DFT results

According to DFT-LDA, β-Mn-type Mo$_{3}$Re$_{2}$C (compare: mixture) has a theoretical LDA band gap of 0.00 eV.
At the DFT-LDA level, Ce4Ni3Pt in Pmm2 (compare: mixture) shows a theoretical LDA band gap of 0.00 eV.